Compound; Case; Functional; Peak restoring force on the SiF group [eV/Å]; SiF height relative to its initial position at maximum force [Å]; Angle between the SiF velocity and the surface normal at the moment of escape [°]; Lateral center-of-mass kinetic energy of SiF upon detachment from the surface [eV]; Rovibrational kinetic energy of SiF as it clears the surface [eV]; Substrate kinetic energy as SiF escapes from the surface [eV]
Si(110), with one H on each top Si atom, then modified (H replaced by F: 9.6 per nm²); recoil ejection of SiF from the surface, kick along the outward normal to the group SiF as a whole, which has 3 Si-Si bonds to the surface and whose Si lies 1.34 Å below the highest atom, 1.25 nm² cell at 0 K, one trajectory after a recoil of 8.71 eV; r2SCAN molecular dynamics; 3.85; 1.03; 45; 0.46; 0.04; 0.91